Computed values

Br on F's site in orthorhombic YF3 (Pnma) (on the 4c site with 3 Y + 8 F neighbours at a mean 2.63 Å) was studied in DD-RSH-CAM, where its dNN(Br–Y) at q = -4 equals 2.71 Å and its displacement of Br from the lattice site in charge state -4 equals 0.38 Å.